First-principles data

formula  functional  remark  reaction energy without zero-point or thermal corrections [eV]  ΔG_rxn (200 °C, each gas at 1 bar) [eV]  ΔG_rxn (300 °C, each gas at 1 bar) [eV]  ΔG_rxn (400 °C, each gas at 1 bar) [eV]
reaction 3 MoO2Cl2(g) → Mo(s) + 2 MoOCl3(g) + 2 O2(g)  r²SCAN+rVV10//rev-vdW-DF2  this method missed its lab check, putting depositions too far uphill  9.95  9.00  8.81  8.62
reaction RuCp2(g) + 2 HCHO(g) → Ru(s) + 5 C2H2(g) + 2 CO(g) + 2 H2(g)  optB88-vdW//rev-vdW-DF2  this method missed its lab check, putting depositions too far uphill  10.91  5.55  4.59  3.63